Formula & Space group & System & Functional & N(E) within ~0.4 eV of E_F [states/eV per atom] \\
\hline
YPtZn & I4mm & - & PW91 & 0.405 \\
orthorhombic AuTh & Cmcm, No. 63 & neutral antisite gold on the thorium sublattice (Au_Th), 24-atom cell & PBEsol & 0.995 \\